Calculations on the (110) surface of Mg2FeRu(P2O7)2 (P-1) with RPBE (remark: relaxed again to a volume 9% larger than its try's) yield an E_ads(H) from RPBE of -0.35 eV.
Calculations on the lanthanum gadolinium oxide La2Gd4O9 (C2/m) with HSE06 yield a calculated band gap of 4.92 eV.
With r2SCAN+rVV10, we obtain for ZnGe2P2 (I41/amd) a mass density of 4.44 g cm⁻³, an energy relative to competing phases of 51 meV/atom and a cohesive energy (E_coh) of 3.55 eV atom⁻¹.
Calculations on a H interstitial (H_i) in Cu2AlSi2As3Se2 (Imm2) with a hydrogen-like model (on r2SCAN's band mass) (remark: a hydrogen-like estimate) yield an acceptor ionization energy ΔE_A from the valence band edge of 0.04 eV and a depth of the deepest CTL from the closest band edge of 0.04 eV.
Calculations on CsSe4S5 (P-1) with r2SCAN+rVV10 yield a shear modulus of elasticity of 6 GPa and a modulus of elasticity in tension of 14 GPa.
Calculations on Co2VSi (Fm-3m) with r2SCAN yield a V/N of 11.2 Å³/atom.
With r2SCAN+rVV10, we obtain for KHf3N4 (P63/mmc) a surface energy for the energetically favored orientation and termination of 1.10 J/m^2 and a work function Φ for the most stable facet and termination of 3.54 eV.
Calculations on CsTi2ZnSb5 (Cmmm) with r2SCAN+rVV10 yield a magnetic moment per atom of 0.00 μB per atom.
With r2SCAN, we obtain for a marcasite-type ruthenium diantimonide(001) slab (Pnnm) a specific surface energy of 1.31 J/m^2.
Calculations on an Al2GeO5(10-1) slab (C2/c) with r2SCAN (remark: may be polar) yield a specific surface energy of 2.36 J/m^2.
Calculations on the calcium indium arsenide CaIn2As2 (P63/mmc) with r2SCAN yield a shear modulus of elasticity of 34 GPa and a modulus of elasticity in tension of 85 GPa.
Calculations on RbLiO (Pnma) with HSE06 yield a calculated band gap of 3.85 eV.
Calculations on GeAs4Te7 (P-3m1) with r2SCAN+rVV10 yield a shear modulus of elasticity of 26 GPa and a modulus of elasticity in tension of 64 GPa.
Calculations on Ni2InO4 (Fd-3m) with r2SCAN yield a max. atomic moment of 1.32 Bohr magnetons, a magnetization of 0.46 T, an absolute value of the spin polarization at E_F of 100 % and an energetic preference for ferromagnetism over the lowest-lying alternative ordering of 10 meV per magnetic atom.
With r2SCAN+rVV10, we obtain for the rubidium thorium phosphide RbTh2P3 (P-3m1) a mass density of 6.03 g cm⁻³, an energy relative to competing phases of 7 meV/atom and a cohesive energy (E_coh) of 5.36 eV atom⁻¹.
With r2SCAN, we obtain for BaLa2GeS2 (P-3m1) a V/N of 30.0 Å³/atom.
With r2SCAN+rVV10, we obtain for the La-Cu compound LaCu3 (P21/m) a V/N of 17.3 Å³/atom.
Calculations on RhSnCl5 (P21/c) with HSEsol yield a calculated band gap of 3.27 eV.
With r2SCAN, we obtain for the strontium bismuth oxide Sr5Bi2O2 (Pbam) a heat of formation of -1.96 eV atom⁻¹.
Calculations on Al18AsN17 (Pmc21) with r2SCAN yield a shear modulus of elasticity of 121 GPa and a modulus of elasticity in tension of 301 GPa.
With r2SCAN, we obtain for the (112) surface of MgMoO4 (Cmcm) a specific surface energy of 0.54 J/m^2.
With r2SCAN, we obtain for CsB3C2N2 (P-6) a shear modulus of elasticity of 51 GPa and a modulus of elasticity in tension of 126 GPa.
Calculations on the yttrium magnesium zirconium oxide Y2MgZrO6 (P21/c) with r2SCAN yield a high-frequency dielectric constant ε_∞ of 4.09, a lowest optical phonon frequency at Γ of 90 cm-1 and a wavenumber of the highest vibrational mode at the Brillouin zone center with TO–LO splitting of 695 cm-1.
With r2SCAN, we obtain for ThNi2Ge2 (I4/mmm) a V/N of 16.8 Å³/atom.
With r2SCAN+rVV10, we obtain for the (110) surface of actinium silicide AcSi2 (I41/amd) a WF of 3.39 eV.
With r2SCAN+rVV10, we obtain for the (01-12) surface of Cd2SiO4 (cadmium orthosilicate) (R-3) (remark: perhaps lowered by a distortion) a specific surface energy of 1.01 J/m^2.
With r2SCAN, we obtain for the La-Hg compound LaHg11 (I41/amd) a magnetic moment per atom of 0.00 μB per atom.
Calculations on LiAlZr6I12 (R-3) with HSE06 yield a calculated lowest direct bandgap of 0.52 eV.
Calculations on Y7N3Te6 (P-31m) with r2SCAN+rVV10 yield a magnetic moment per atom of 0.00 μB per atom.
Calculations on BaNiO2 (Pnma) with r2SCAN yield a heat of formation of -2.06 eV atom⁻¹.
Calculations on the thallium dysprosium sulfide TlDyS2 (R-3m) with r2SCAN+rVV10 yield a heat of formation of -1.74 eV atom⁻¹.
With r2SCAN+rVV10, we obtain for a Na4Sn3GeP4(0001) slab (R3m) (remark: may be polar) a specific surface energy of 0.75 J/m^2.